Task: estimate the r²SCAN result for WAl (111) (Fd-3m).
Answer: electron work function 4.6 eV

Q: What does DD-r²SCANH with spin-orbit coupling give for wolframite-type ScTaO4?
A: The calculated Eg is 6.6 eV.

Task: estimate the GGA-PBEsol result for Zr5RuSb3 (P6_3/mcm).
Answer: modulus of rigidity 43 GPa and E 115 GPa

Q: What does r²SCAN+rVV10, against HSE06's band edges give for iron in an interstitial position in TiS2 (R-3m)?
A: The energy separation between the deepest defect level and the nearest band edge is 0.22 eV.

Task: estimate the r²SCAN result for ZnHf6N3 (P2_1/m).
Answer: formation energy of the most stable exchange antisite pair 3.40 eV

Task: estimate the HSE06 result for ZnP (Pbca).
Answer: calculated minimum direct band gap 1.82 eV

Task: estimate the r²SCAN result for the (010) surface of Ag24Sb7PS32 (Cm) (remark: perhaps lowered by a distortion).
Answer: γ_surf 0.4 J m-2

Task: estimate the r²SCAN result for TaNb6Ga (111) (Pm-3).
Answer: γ_surf 2.5 J m-2

Q: What does r²SCAN+rVV10 give for UCuSb2 (P2_1/m) (remark: the magnetic order is undecided)?
A: The maximum on-site magnetic moment is 2.52 μ_B, the saturation magnetisation μ_0M_s is 0.33 T and the modulus of the electron spin polarization P(EF) is 70 %.

Q: What does r²SCAN+rVV10 give for the (211) surface of K2BaSnTe4 (I-42m)?
A: The γ_surf is 0.4 J m-2.

Q: What does the study of doping limits (r²SCAN+rVV10, against HSE06's band edges) give for defect chalcopyrite CdAl2Te4?
A: The EC − EF at the n-type doping limit is 0.55 eV, the p-type Fermi-level pinning energy above the valence-band maximum is 0.45 eV and the lesser of the p-type doping limit above EV and the n-type doping limit below EC is 0.45 eV.

Task: estimate the r²SCAN result for BaGeSi3O9 (P-6c2).
Answer: K0 136 GPa